First-principles data

| Compound | Symmetry | Case | Theory | Remark | Result |
|---|---|---|---|---|---|
| MoP2 | Cmc2_1, No. 36 | (100)-plane biaxial strain: -1% | PET-MAD-S 1.6 (machine-learned potential) | - | softest optical mode frequency at q = 0 (negative if unstable) 201.2 cm⁻¹ |
| Ru4Zn3NiP4 | P-43m, No. 215 | - | HSE06 hybrid DFT | - | theoretical bandgap energy 0.00 eV |
| NbP2 | C2/m, No. 12 | +1% biaxial (001) strain at constant perpendicular cell length | r2SCAN meta-GGA | without LO-TO splitting | top zone-centre optical mode 426 cm⁻¹ |
| YCuS2 | P2/m, No. 10 | - | DFT (PBEsol) | - | bulk modulus B 74 GPa |